Simulation summary

RbCl₃ in P1̄ by r²SCAN -> unit-cell parameter a 6.174 Å, lattice parameter b 6.956 Å, unit-cell edge length c 8.183 Å, crystal density 2.012 g/cm³, average nearest-neighbor distance 2.552 Å, minimum nearest-neighbour distance 2.267 Å
Sr₃EuMg₄Bi₈ in Amm2 by r²SCAN -> highest spin moment of any atom 6.951 μB, enthalpy of mixing ΔH_mix from the I4/mmm end members EuMgBi₂ and SrMgBi₂ 0.374 meV/atom
Hf₂Si (dihafnium silicide) in I4/mcm by r²SCAN -> density of states within about 0.4 eV of the Fermi energy 0.395 states/eV per atom
TaMoS₃Se in R3m by optB88-vdW -> density of states within about 0.4 eV of the Fermi energy 0.385 states/eV per atom
stannite Cu₂CdGeTe₄, substitutional Au on the Cu site, 1 out of 8 by r²SCAN -> energy of substitution 0.35 eV
TaPtSi in Pnma by PBEsol -> density of states within about 0.4 eV of the Fermi energy 0.519 states/eV per atom
Ge₂Si₇C in Cm by GFN1-xTB (tight binding) -> average volume per atom 20.5 Å³ per atom
MgZn₃W₄O₁₆ in C2 by PET-OMAD-S (machine-learned potential) -> aggregate shear-wave velocity V_S 2.643 km/s, Θ_D (elastic) 397.9 K